First-principles data

La (111) [Fm-3m]/Sc<sub>2</sub>Si<sub>2</sub>O<sub>7</sub> (110) [C2/m] Schottky contact by r2SCAN+rVV10 with HSE06 band edges (remark: this method failed a lab check: a barrier's change between two metals on one substrate) => electron barrier 1.05 eV, hole barrier 5.33 eV
La/InP (001) contact by r2SCAN with HSE06 band edges (remark: this method failed a lab check: a barrier's change between two contacts on one III–V crystal; this method failed a lab check: a barrier's change between two nitrides or other such compounds on Si or Ge) => electron barrier -0.06 eV, hole barrier 1.39 eV
ZrBi on AlN(0001) by r2SCAN => interface energy 1.78 J/m²
PtSi(110)/Si(111) interface with Y substituted for Pt, 1.3×10¹⁴ per cm² by r2SCAN (remark: another sort of site lies lower; a lone dopant may differ; an idealized interface; this method failed its lab check) => energy relative to the main interface site (in place of Si, in the interior of Si) 3.75 eV, energy relative to the main interface site (in place of Si, in the interface) -0.63 eV, energy relative to the main interface site (in place of Pt, in the second atomic layer of PtSi) 0.00 eV, energy relative to the main interface site (in place of Si, in the interior of PtSi) 0.47 eV, energy relative to the main interface site (in place of Pt, in the interior of PtSi) 1.70 eV
Sb on InAlAs2(001) by r2SCAN with HSE06 band edges (remark: this method failed a lab check: a barrier's change between two contacts on one III–V crystal; this method failed a lab check: a barrier's change between two nitrides or other such compounds on Si or Ge) => electron barrier 0.38 eV, hole barrier 0.98 eV
RuAl (111) [Pm-3m]/ZnS (0001)A [P6<sub>3</sub>mc] [4H polytype] Schottky contact by r2SCAN+rVV10 with HSE06 band edges (remark: this method failed a lab check: a barrier's change between two metals on one substrate) => electron barrier 1.60 eV, hole barrier 1.84 eV
a-Hf<sub>0.8</sub>Pr<sub>0.2</sub>O<sub>1.9</sub> on top of GaN by r2SCAN with hybrid band edges (remark: a learned potential made the glass; this method failed a lab check: barrier for electrons; 4f levels left out) => electron barrier 1.887 eV
CaMg<sub>2</sub>/β-Ga<sub>2</sub>O<sub>3</sub> (001) contact by r2SCAN with HSE06 band edges (remark: this method failed its lab check) => electron barrier -0.11 eV, hole barrier 4.30 eV
TaIr/GaAs (110) contact by r2SCAN with HSE06 band edges (remark: this method failed its lab check) => electron barrier 0.56 eV, hole barrier 0.66 eV
crystalline HfNbN<sub>2</sub> gate on a-Al<sub>2</sub>O<sub>3</sub>, with 2 O/nm² at the interface by r2SCAN with HSE06 band edges (remark: a learned potential made the glass; doubtful) => hole barrier 4.199 eV
NaLuS<sub>2</sub> (10-14) [R-3m]/Te (10-10) [P3<sub>1</sub>21] by r2SCAN+rVV10 with HSE06 band edges => valence offset (film less substrate) -1.30 eV, conduction offset (film less substrate) 1.53 eV
H as an interstitial at the interface of Si0.5Ge0.5 on Si(110), 1.19×10¹⁴ per cm² by HSE06 (remark: the alloy is an ordered stand-in) => energy relative to the main interface site (as an interstitial, in the interior of Si) -0.01 eV, energy relative to the main interface site (as an interstitial, in the interface) 0.00 eV, energy relative to the main interface site (as an interstitial, in the interior of Si0.5Ge0.5) 0.02 eV
WC/CdSe (0001) contact by r2SCAN with HSE06 band edges (remark: this method failed a lab check: a barrier's change between two contacts on one III–V crystal; this method failed a lab check: a barrier's change between two nitrides or other such compounds on Si or Ge) => electron barrier -1.00 eV, hole barrier 2.42 eV
OsB<sub>2</sub>/GaAs (110) contact by r2SCAN with HSE06 band edges (remark: this method failed its lab check) => electron barrier 0.48 eV, hole barrier 0.75 eV
KCl (100) [Fm-3m] on top of Si (100) [Fd-3m] by r2SCAN+rVV10 => work of separation 0.33 J/m², shortest distance across 2.27 Å, interface dipole -1.70 eV
interface of LaAl<sub>0.75</sub>In<sub>0.25</sub>O<sub>3</sub> with CaZr<sub>0.25</sub>Sn<sub>0.75</sub>O<sub>3</sub>, pseudomorphic on YGa<sub>0.5</sub>Lu<sub>0.5</sub>O<sub>3</sub>(001) by a dielectric-dependent hybrid + spin-orbit coupling => hole barrier from the first layer into the second 0.776 eV, calculated first layer's gap 6.316 eV, calculated second layer's gap 5.873 eV